First-principles data

r2SCAN+rVV10 predicts that the band of the bend of OH bonded to Si (mixed with the Si-O stretch of OH bonded to Si; motion of the slab's own bonds; the 4th highest in wavenumber of 4 such; one mode per cell) at the reacting site before the step O-H* + Hf(NEtMe)4 → O-Hf(NEtMe)3* + HNEtMe on a-SiO2 surface at a coverage of 4.1 OH/nm² (1.5 nm² per periodic cell) (remark: one small patch, and a learned potential made the glass; less sure, as it couples to atoms that were held) has a share of the named motion in the band of 61 %.